First-principles data

Q: What does a mean-field microkinetic model on r2SCAN+rVV10//rev-vdW-DF2 (worse than guessing on published processes) give for thermal ALD of PtSi on Si-terminated PtSi(011) (axes b < a < c) from Pt(CH3)3Cp, then SiH3N(CH3)2 (doses: 10 Pa for 2 s then 100 Pa for 10 s, with 5 s purges) (remark: this model missed its lab check; the model has no sink for the precursor's carbon, so any that stays limits growth; saturation is unsure, as dense layers rebuild the surface; no growth of PtSi, with solid SiC favoured; that may be false, as this functional puts deposition too far uphill)?
A: The net Pt loading per cycle at T = 100 °C is 0.00 atoms/nm², the net Si loading per cycle at T = 100 °C is 0.00 atoms/nm², the net Pt loading per cycle at T = 200 °C is 0.00 atoms/nm², the net Si loading per cycle at T = 200 °C is 0.00 atoms/nm², the net Pt loading per cycle at T = 300 °C is 0.00 atoms/nm² and the net Si loading per cycle at T = 300 °C is 0.00 atoms/nm².